Simulation summary

r2SCAN+rVV10 with HSE06 band edges predicts that Fm-3m Ag(110) on P63/mmc CaIn2P2(10-10) (remark: this method failed a lab check: a barrier's change between two metals on one substrate) has an n-type barrier height of 1.39 eV and a p-type barrier height of -0.245 eV.